Compound  System  Method  Remark  Result
V_N defect in the interface region of Si3N4 on GaN(1-100)  GaN side of interface 2, d = 0.5 Å, NN = 3 Ga + 1 Si  HSE  one site in one model; a metastable level; includes a wider rearrangement of the stack; not converged with the cell's size; this method missed its lab check  trap energy ET − EV for the +2/+1 transition, with respect to the GaN valence band 1.02 eV; E_CBM(GaN) − ε(+2/+1) 2.19 eV; (+2/+1) charge transition level above the VBM of amorphous Si3N4 0.00 eV; E_CBM(a-Si3N4) − ε(+2/+1) 4.44 eV
interstitial O near the interface of Al2SiO5 on GaN(0001)  1.3 Å into the GaN from interface 2, the N face, (000-1), of GaN against Al2SiO5, bonded to 4 Ga at charge +2, bonded to 3 Ga at charge -2  HISS  one site in one model; includes a wider rearrangement of the stack; the defect moves or rebonds away from this site; its depth differs with its charge; the same calculation in HSE06 missed its lab check  trap energy ET − EV for the +2/0 transition, with respect to the GaN valence band 1.74 eV
an N vacancy near the interface of HfO2 on GaN(0001)  0.9 Å into the GaN from interface 2, the N face, (000-1), of GaN against HfO2, at a site bonded to 3 Ga + 1 Hf  HSE  one site in one model; a metastable level; this method missed its lab check  trap energy ET − EV for the +1/0 transition, with respect to the GaN valence band 2.87 eV; E_CBM(GaN) − ε(+1/0) 0.34 eV; (+1/0) charge transition level above the VBM of amorphous HfO2 3.54 eV; E_CBM(a-HfO2) − ε(+1/0) 2.01 eV; trap energy ET − EV for the 0/-1 transition, with respect to the GaN valence band 2.66 eV; E_CBM(GaN) − ε(0/-1) 0.55 eV
interstitial O near the interface of SiO2 on the polar faces of GaN  0.2 Å into the GaN from interface 1, the Ga face, (0001), of GaN against SiO2, bonded to 4 Ga at charge +2, bonded to 3 Ga at charge -2  HSE  one site in one model; includes a wider rearrangement of the stack; the defect moves or rebonds away from this site; its depth differs with its charge; this method missed its lab check  trap energy ET − EV for the +2/+1 transition, with respect to the GaN valence band 0.98 eV; E_CBM(GaN) − ε(+2/+1) 2.23 eV; (+2/+1) charge transition level above the VBM of amorphous SiO2 2.02 eV; E_CBM(a-SiO2) − ε(+2/+1) 5.45 eV; trap energy ET − EV for the +1/0 transition, with respect to the GaN valence band 1.35 eV; E_CBM(GaN) − ε(+1/0) 1.86 eV
V_N–H pair near the Al2O3/GaN(0001) heterointerface  1.5 Å deep in GaN, interface 1, Ga-face (0001) GaN/Al2O3  TASK  one site in one model; a metastable level in HSE06; includes a wider rearrangement of the stack; its depth differs with its charge; the same calculation in HSE06 missed its lab check  trap energy ET − EV for the +1/0 transition, with respect to the GaN valence band 1.18 eV; trap energy ET − EV for the -1/-2 transition, with respect to the GaN valence band 2.93 eV
N vacancy with added 2 H near the interface of pseudomorphic Al0.25Ga0.75N on GaN(0001)  1.0 Å into the Al0.25Ga0.75N from interface 1, the Ga face, (0001), of GaN against Al0.25Ga0.75N  r²SCAN  one site in one model; the same calculation in HSE06 missed its lab check  trap energy ET − EV for the +3/+1 transition, with respect to the GaN valence band 0.38 eV